With r²SCAN+rVV10, we obtain for amorphous Si64Zr17Ca10Al9 oxynitride with 28% N (remark: a learned potential made the glass; this method failed its lab check; its conductivities tend to be low) a Allen-Feldman thermal conductivity (100 K) of 0.416 W/(m K), a Allen-Feldman thermal conductivity (150 K) of 0.588 W/(m K), a Allen-Feldman thermal conductivity (200 K) of 0.709 W/(m K), a Allen-Feldman thermal conductivity (250 K) of 0.798 W/(m K), a Allen-Feldman thermal conductivity (400 K) of 0.956 W/(m K) and a Allen-Feldman thermal conductivity (500 K) of 1.01 W/(m K).
With r²SCAN+rVV10, we obtain for amorphous Sb-Ge-Te-Se (31 at.% Ge, 27 at.% Te and 5 at.% Se, balance Sb) (remark: a learned potential made the glass; this method failed its lab check; its conductivities tend to be low) a Allen-Feldman thermal conductivity (600 K) of 0.161 W/(m K).
Calculations on amorphous hafnium barium oxide (Hf0.8Ba0.2O1.8) with r²SCAN+rVV10 (remark: a learned potential made the glass; this method failed its lab check; its conductivities tend to be low) yield a Allen-Feldman thermal conductivity (100 K) of 0.359 W/(m K), a Allen-Feldman thermal conductivity (150 K) of 0.482 W/(m K), a Allen-Feldman thermal conductivity (200 K) of 0.575 W/(m K), a Allen-Feldman thermal conductivity (250 K) of 0.643 W/(m K), a Allen-Feldman thermal conductivity (400 K) of 0.749 W/(m K) and a Allen-Feldman thermal conductivity (500 K) of 0.782 W/(m K).
Calculations on amorphous Te-Ga-Sb (26 at.% Ga and 20 at.% Sb, balance Te) with r²SCAN+rVV10 (remark: a learned potential made the glass; this method failed its lab check; its conductivities tend to be low) yield a Allen-Feldman thermal conductivity (100 K) of 0.137 W/(m K), a Allen-Feldman thermal conductivity (150 K) of 0.143 W/(m K), a Allen-Feldman thermal conductivity (200 K) of 0.145 W/(m K), a Allen-Feldman thermal conductivity (250 K) of 0.146 W/(m K), a Allen-Feldman thermal conductivity (400 K) of 0.148 W/(m K) and a Allen-Feldman thermal conductivity (500 K) of 0.148 W/(m K).
Calculations on amorphous Ge2Sb2Se5 with r²SCAN+rVV10 (remark: a learned potential made the glass; this method failed its lab check; its conductivities tend to be low) yield a Allen-Feldman thermal conductivity (100 K) of 0.148 W/(m K), a Allen-Feldman thermal conductivity (150 K) of 0.157 W/(m K), a Allen-Feldman thermal conductivity (200 K) of 0.161 W/(m K), a Allen-Feldman thermal conductivity (250 K) of 0.163 W/(m K), a Allen-Feldman thermal conductivity (400 K) of 0.166 W/(m K) and a Allen-Feldman thermal conductivity (500 K) of 0.166 W/(m K).
With r²SCAN+rVV10, we obtain for amorphous Hf60Zr33Sr7 oxide (remark: a learned potential made the glass; this method failed its lab check; its conductivities tend to be low) a Allen-Feldman thermal conductivity (100 K) of 0.409 W/(m K), a Allen-Feldman thermal conductivity (150 K) of 0.574 W/(m K), a Allen-Feldman thermal conductivity (200 K) of 0.696 W/(m K), a Allen-Feldman thermal conductivity (250 K) of 0.784 W/(m K), a Allen-Feldman thermal conductivity (400 K) of 0.923 W/(m K) and a Allen-Feldman thermal conductivity (500 K) of 0.966 W/(m K).
Calculations on amorphous tantalum bismuth oxide (Ta0.53Bi0.47O2.03) with r²SCAN+rVV10 (remark: a learned potential made the glass; this method failed its lab check; its conductivities tend to be low) yield a Allen-Feldman thermal conductivity (600 K) of 0.708 W/(m K).
With r²SCAN+rVV10, we obtain for amorphous Se-Sb (11 at.% Sb, balance Se) (remark: a learned potential made the glass; this method failed its lab check; its conductivities tend to be low) a Allen-Feldman thermal conductivity (600 K) of 0.131 W/(m K).
Calculations on amorphous aluminum strontium oxide (Al0.57Sr0.43O1.285) with r²SCAN+rVV10 (remark: a learned potential made the glass; this method failed its lab check; its conductivities tend to be low) yield a Allen-Feldman thermal conductivity (600 K) of 0.865 W/(m K).
Calculations on amorphous Si67La19Al14 oxynitride with 30% N with r²SCAN+rVV10 (remark: a learned potential made the glass; this method failed its lab check; its conductivities tend to be low) yield a Allen-Feldman thermal conductivity (100 K) of 0.375 W/(m K), a Allen-Feldman thermal conductivity (150 K) of 0.556 W/(m K), a Allen-Feldman thermal conductivity (200 K) of 0.690 W/(m K), a Allen-Feldman thermal conductivity (250 K) of 0.788 W/(m K), a Allen-Feldman thermal conductivity (400 K) of 0.960 W/(m K) and a Allen-Feldman thermal conductivity (500 K) of 1.02 W/(m K).
With r²SCAN+rVV10, we obtain for amorphous tantalum gallium oxide (Ta0.79Ga0.21O2.29) (remark: a learned potential made the glass; this method failed its lab check; its conductivities tend to be low) a Allen-Feldman thermal conductivity (100 K) of 0.350 W/(m K), a Allen-Feldman thermal conductivity (150 K) of 0.467 W/(m K), a Allen-Feldman thermal conductivity (200 K) of 0.553 W/(m K), a Allen-Feldman thermal conductivity (250 K) of 0.617 W/(m K), a Allen-Feldman thermal conductivity (400 K) of 0.728 W/(m K) and a Allen-Feldman thermal conductivity (500 K) of 0.766 W/(m K).
With r²SCAN+rVV10, we obtain for amorphous aluminum lanthanum tantalum oxide (Al0.51La0.33Ta0.16O1.66) (remark: a learned potential made the glass; this method failed its lab check; its conductivities tend to be low) a Allen-Feldman thermal conductivity (600 K) of 0.938 W/(m K).
With r²SCAN+rVV10, we obtain for amorphous S-Te-Sb (47 at.% Te and 5 at.% Sb, balance S) (remark: a learned potential made the glass; this method failed its lab check; its conductivities tend to be low) a Allen-Feldman thermal conductivity (600 K) of 0.149 W/(m K).
With r²SCAN+rVV10, we obtain for amorphous Si-C-H-O (19 at.% C, 16 at.% H and 7 at.% O, balance Si, density 2.457 g/cm³) (remark: a learned potential made the glass; this method failed its lab check; its conductivities tend to be low) a Allen-Feldman thermal conductivity (600 K) of 0.828 W/(m K).
With r²SCAN+rVV10, we obtain for amorphous titanium bismuth niobium oxide (Ti0.42Bi0.33Nb0.25O1.96) (remark: a learned potential made the glass; this method failed its lab check; its conductivities tend to be low) a Allen-Feldman thermal conductivity (600 K) of 0.931 W/(m K).
With r²SCAN+rVV10, we obtain for amorphous Ge-Te-As-Sb (31 at.% Te, 17 at.% As and 10 at.% Sb, balance Ge) (remark: a learned potential made the glass; this method failed its lab check; its conductivities tend to be low) a Allen-Feldman thermal conductivity (600 K) of 0.173 W/(m K).
With r²SCAN+rVV10, we obtain for amorphous hafnium zirconium aluminum oxide (Hf0.68Zr0.23Al0.09O1.955) (remark: a learned potential made the glass; this method failed its lab check; its conductivities tend to be low) a Allen-Feldman thermal conductivity (600 K) of 1.02 W/(m K).
Calculations on amorphous Te-Si (19 at.% Si, balance Te) with r²SCAN+rVV10 (remark: a learned potential made the glass; this method failed its lab check; its conductivities tend to be low) yield a Allen-Feldman thermal conductivity (600 K) of 0.115 W/(m K).
Calculations on amorphous niobium titanium tantalum oxide (Nb0.36Ti0.36Ta0.28O2.32) with r²SCAN+rVV10 (remark: a learned potential made the glass; this method failed its lab check; its conductivities tend to be low) yield a Allen-Feldman thermal conductivity (600 K) of 0.947 W/(m K).
Calculations on amorphous titanium silicon lanthanum oxide (Ti0.52Si0.3La0.18O1.91) with r²SCAN+rVV10 (remark: a learned potential made the glass; this method failed its lab check; its conductivities tend to be low) yield a Allen-Feldman thermal conductivity (600 K) of 1.05 W/(m K).
With r²SCAN+rVV10, we obtain for amorphous S-Ge-Sb-As (16 at.% Ge, 10 at.% Sb and 6 at.% As, balance S) (remark: a learned potential made the glass; this method failed its lab check; its conductivities tend to be low) a Allen-Feldman thermal conductivity (600 K) of 0.176 W/(m K).
With r²SCAN+rVV10, we obtain for amorphous Ga50Si30W20 oxide (remark: a learned potential made the glass; this method failed its lab check; its conductivities tend to be low) a Allen-Feldman thermal conductivity (100 K) of 0.336 W/(m K), a Allen-Feldman thermal conductivity (150 K) of 0.429 W/(m K), a Allen-Feldman thermal conductivity (200 K) of 0.488 W/(m K), a Allen-Feldman thermal conductivity (250 K) of 0.528 W/(m K), a Allen-Feldman thermal conductivity (400 K) of 0.598 W/(m K) and a Allen-Feldman thermal conductivity (500 K) of 0.622 W/(m K).
With r²SCAN+rVV10, we obtain for amorphous As17Ge14Se57Te12 (remark: a learned potential made the glass; this method failed its lab check; its conductivities tend to be low) a Allen-Feldman thermal conductivity (100 K) of 0.128 W/(m K), a Allen-Feldman thermal conductivity (150 K) of 0.135 W/(m K), a Allen-Feldman thermal conductivity (200 K) of 0.138 W/(m K), a Allen-Feldman thermal conductivity (250 K) of 0.139 W/(m K), a Allen-Feldman thermal conductivity (400 K) of 0.141 W/(m K) and a Allen-Feldman thermal conductivity (500 K) of 0.141 W/(m K).
Calculations on amorphous silicon aluminum magnesium oxide (Si0.5Al0.37Mg0.13O1.685) with r²SCAN+rVV10 (remark: a learned potential made the glass; this method failed its lab check; its conductivities tend to be low) yield a Allen-Feldman thermal conductivity (100 K) of 0.484 W/(m K), a Allen-Feldman thermal conductivity (150 K) of 0.698 W/(m K), a Allen-Feldman thermal conductivity (200 K) of 0.849 W/(m K), a Allen-Feldman thermal conductivity (250 K) of 0.957 W/(m K), a Allen-Feldman thermal conductivity (400 K) of 1.14 W/(m K) and a Allen-Feldman thermal conductivity (500 K) of 1.21 W/(m K).
With r²SCAN+rVV10, we obtain for amorphous B0.608N0.392:H (26 at.% H, density 2.031 g/cm³) (remark: a learned potential made the glass; this method failed its lab check; its conductivities tend to be low) a Allen-Feldman thermal conductivity (100 K) of 0.360 W/(m K), a Allen-Feldman thermal conductivity (150 K) of 0.585 W/(m K), a Allen-Feldman thermal conductivity (200 K) of 0.787 W/(m K), a Allen-Feldman thermal conductivity (250 K) of 0.960 W/(m K), a Allen-Feldman thermal conductivity (400 K) of 1.32 W/(m K) and a Allen-Feldman thermal conductivity (500 K) of 1.46 W/(m K).
Calculations on amorphous zirconium zinc oxide (Zr0.63Zn0.37O1.63) with r²SCAN+rVV10 (remark: a learned potential made the glass; this method failed its lab check; its conductivities tend to be low) yield a Allen-Feldman thermal conductivity (100 K) of 0.502 W/(m K), a Allen-Feldman thermal conductivity (150 K) of 0.701 W/(m K), a Allen-Feldman thermal conductivity (200 K) of 0.839 W/(m K), a Allen-Feldman thermal conductivity (250 K) of 0.933 W/(m K), a Allen-Feldman thermal conductivity (400 K) of 1.08 W/(m K) and a Allen-Feldman thermal conductivity (500 K) of 1.12 W/(m K).
With r²SCAN+rVV10, we obtain for amorphous Al-La-O (cation ratio Al:La = 66:34) (remark: a learned potential made the glass; this method failed its lab check; its conductivities tend to be low) a Allen-Feldman thermal conductivity (100 K) of 0.410 W/(m K), a Allen-Feldman thermal conductivity (150 K) of 0.597 W/(m K), a Allen-Feldman thermal conductivity (200 K) of 0.736 W/(m K), a Allen-Feldman thermal conductivity (250 K) of 0.836 W/(m K), a Allen-Feldman thermal conductivity (400 K) of 1.00 W/(m K) and a Allen-Feldman thermal conductivity (500 K) of 1.05 W/(m K).
Calculations on amorphous Te-Ge-Sb (17 at.% Ge and 11 at.% Sb, balance Te) with r²SCAN+rVV10 (remark: a learned potential made the glass; this method failed its lab check; its conductivities tend to be low) yield a Allen-Feldman thermal conductivity (600 K) of 0.133 W/(m K).
Calculations on amorphous IWO (In:W = 87:13) with r²SCAN+rVV10 (remark: a learned potential made the glass; this method failed its lab check; its conductivities tend to be low) yield a Allen-Feldman thermal conductivity (100 K) of 0.425 W/(m K), a Allen-Feldman thermal conductivity (150 K) of 0.554 W/(m K), a Allen-Feldman thermal conductivity (200 K) of 0.643 W/(m K), a Allen-Feldman thermal conductivity (250 K) of 0.703 W/(m K), a Allen-Feldman thermal conductivity (400 K) of 0.796 W/(m K) and a Allen-Feldman thermal conductivity (500 K) of 0.823 W/(m K).
Calculations on amorphous aluminum tantalum oxide (Al0.76Ta0.24O1.74) with r²SCAN+rVV10 (remark: a learned potential made the glass; this method failed its lab check; its conductivities tend to be low) yield a Allen-Feldman thermal conductivity (600 K) of 1.29 W/(m K).
With r²SCAN+rVV10, we obtain for amorphous Ti51Bi49 oxide (remark: a learned potential made the glass; this method failed its lab check; its conductivities tend to be low) a Allen-Feldman thermal conductivity (600 K) of 0.856 W/(m K).
Calculations on amorphous silicon potassium oxide (Si0.75K0.25O1.625) with r²SCAN+rVV10 (remark: a learned potential made the glass; the cells have voids; this method failed its lab check; its conductivities tend to be low) yield a Allen-Feldman thermal conductivity (100 K) of 0.355 W/(m K), a Allen-Feldman thermal conductivity (150 K) of 0.470 W/(m K), a Allen-Feldman thermal conductivity (200 K) of 0.551 W/(m K), a Allen-Feldman thermal conductivity (250 K) of 0.609 W/(m K), a Allen-Feldman thermal conductivity (400 K) of 0.715 W/(m K) and a Allen-Feldman thermal conductivity (500 K) of 0.754 W/(m K).